Computed values

Formula  Space group  Functional  c-axis resistivity–mean free path product [10⁻¹⁶ Ω m²]
YNi2B2Ge  I4/mmm  DFT-PBEsol  12.00
Au2PdSn  P-6m2  DFT-PBEsol  10.45
MoIrAgCu  P3m1  DFT-PBE  16.86
Au2Cu2SnSb  I4mm  DFT-PBEsol  20.58